First-principles data

B interstitial at the coincidence-site-lattice interface between IrAl(110) and Ta-terminated TaN(0001) with the WC structure, solute coverage 1 atom per 1.14 nm², 9:16 coincidence cell, 5.9° rotation, TaN strained -0.4% and -4.2%
functional: r2SCAN
remark: not checked against measurements; an idealized interface, with no sites tried inside the TaN
ground-state-site segregation energy from an interstitial site in bulk IrAl (negative if energetically favourable): -4.22 eV

non-crystalline In–Ga–Zn oxide with [In]:[Ga]:[Zn] = 2:3:1, O atom (bonded to 1 In and 2 Ga; 3.21 Å from the defect) at an O vacancy (charge +2; the missing O was bonded to 2 Ga and 1 Zn; nearest metals Ga at 2.0 Å, Zn at 2.1 Å, Zn at 2.7 Å, Ga at 3.2 Å and Ga at 3.2 Å)
functional: r2SCAN
remark: such values missed their lab check; a learned potential made the glass; includes a lasting rearrangement of the glass
C_Q (e²qQ/h) of ¹⁷O: 5.79 MHz
η_Q: 0.56